Simulation summary

Formula & System & Functional & Remark & Result \\
\hline
NiAs-type CuSn & - & PBEsol + Boltzmann transport & the same calculation in r2SCAN missed its lab check & a-axis electron mean free path at 295 K, ρλ/ρ_ph 17.3 nm; electron mean free path λ along c at 295 K, from the ρλ product and the phonon-limited resistivity 15.3 nm; current-weighted electron MFP along a at 295 K 17.8 nm; current-weighted electron mean free path along the c axis at 295 K 16.8 nm \\
bare Si(100), with buckled dimers (p(2×2)) & surface Si atom (bonded to 3 Si, and to As of the adsorbate; 0.5 Å below the adsorbate-free surface's top heavy atom) beside intact adsorbed AsH3, coverage 0.85 per nm² & r²SCAN on r²SCAN+rVV10 geometries & at best metastable, as a reacted form is lower & Bader atomic charge q(Si) in the electronic ground state -0.02 e; Q_Bader of Si (final state, incl. core-hole charge) -0.90 e \\
freestanding ZrO2 membrane with (101) faces and 8 cation layers, derived from the tetragonal P42/nmc polymorph & indexed using lattice constants 3.6 × 3.6 × 5.2 Å, uncoated, variable-cell relaxation in plane, as-cut area basis & r²SCAN+rVV10 & not checked against measurements & mean cation–O bond length for 3-coordinate O at the surface 2.21 angstrom; ⟨q_Bader⟩ of surface O_3c -1.34 e; mean cation–O bond length for 4-coordinate O at the surface 2.20 angstrom; ⟨q_Bader⟩ of surface O_4c -1.34 e \\
the reaction CNH2* → NH2* + C* on Si-terminated Mo3Si(110) & - & rev-vdW-DF2 & not checked against measurements & reaction energy with each species adsorbed separately 0.06 eV \\
D019 ZrNi3 & geometry optimized at the r²SCAN level & DFT (PBEsol) & - & ρ₀λ product along a (constant mean free path approximation) 46.6 ×10⁻¹⁶ Ω m²; c-axis ρ₀λ figure of merit in the constant-mean-free-path approximation 16.5 ×10⁻¹⁶ Ω m²; ρ×λ figure of merit (constant mean free path, from the isotropic average of the conductivity tensor) 29.0 ×10⁻¹⁶ Ω m² \\
bixbyite In2O3 & Li_In, C2 site of the In sublattice, net charge -2, 1x10^20 defects per cm^3, ignoring scattering by free electrons and holes & r²SCAN + T-matrix and Boltzmann transport & this method missed its lab check on dopants that give free carriers; the change in the bonds probably reaches beyond the atoms calculated; rough, as an atom is too loosely held to be harmonic & average phonon-defect scattering rate at 0.5 THz due to the mass difference only 0.013 ns⁻¹; average phonon-defect scattering rate at 1 THz due to the mass difference only 0.20 ns⁻¹; average phonon-defect scattering rate at 1.5 THz due to the mass difference only 0.91 ns⁻¹; average phonon-defect scattering rate at 2 THz due to the mass difference only 2.6 ns⁻¹; average phonon-defect scattering rate at 3 THz due to the mass difference only 11 ns⁻¹; average phonon-defect scattering rate at 4 THz due to the mass difference only 36 ns⁻¹ \\
first transition state in the aqueous cleavage of the Si-H bond of Si(OSiH3)(SiH3)(OH)-H (a cluster model of silicon with oxygen) by F⁻ & 3 further explicit waters, etchant at 1 mol/L, associative path; at this point: Si-F forms & B3LYP-D4/C-PCM & - & r(Si–H_leaving) 1.478 angstrom; imaginary frequency magnitude 67 cm^-1; r(Si–F, forming) 2.267 angstrom; angle between the forming bond and the leaving-group bond 78 ° \\
ALD surface step H2O* + I* → HI* + OH* on the Al-terminated γ-TiAl(110) slab & - & r²SCAN+rVV10//rev-vdW-DF2 & the same calculation in rev-vdW-DF2 missed its lab check; a lower minimum lies just before the saddle; the slab's lower magnetic state isn't used & barrier height from the separately adsorbed reactants 0.71 eV \\